DFT results

We ran finite-field PBEsol on those unreacted O-H bonds that were held in place (5 per cell) around the step O-SiH2I* + H2O → O-SiH2(OH)* + HI (earlier: SiH2I2 binds at O-H and loses I as HI) on SiO2(101) (α-cristobalite, 4.9 single silanols/nm²) (lateral cell size 1.6 nm²) (remark: not checked against measurements; the product may have lower forms; each bond is taken as a local mode) and found that its total integrated IR intensity of their stretching bands after the step (out-of-plane polarization) is 32 km/mol.